compound  system  functional  remark  b(⁹¹Zr) (axial hf coupling, A∥ = a + 2b) [MHz]
monoclinic zirconium(IV) oxide  cobalt at the zirconium position (CoZr), charge 0, spin 5/2, about C1 symmetry, nucleus: Zr with 7 O at 2.05 to 2.26 Å, 3.8 Å from the atom with the most spin  HSE06 hybrid DFT  hardly checked against measurements for such a metal; the isotropic part lacks core polarization  -0.60